Computed values

SnZrHfS<sub>3</sub>Se<sub>3</sub> [Cm] was studied in r²SCAN+D3(BJ), where its strong-absorption onset (α = 10 μm⁻¹) equals 1.729 eV, its reflectance (589 nm) equals 34.62 %, its index of refraction at 589 nm equals 3.567, its index of refraction at 193 nm equals 2.229 and its imaginary part of the refractive index at 193 nm equals 2.203.

CuBaPTe<sub>4</sub> [I-4] was studied in PBEsol+D3(BJ) (remark: doubtful: it relaxed to a cell whose proportions differ from the given one's by over 8%), where its mean atomic volume equals 32.7 Å^3/atom.